DFT results

HfSnO4 (Cmmm) | DFT (PBE) | formation energy: -2.54 eV per atom
monoclinic W$_{3}$MoTe$_{8}$ (Pm, #6) | r2SCAN+rVV10 (remark: doubtful: it includes the strain energy of another functional's geometry) | formation energy: -0.14 eV per atom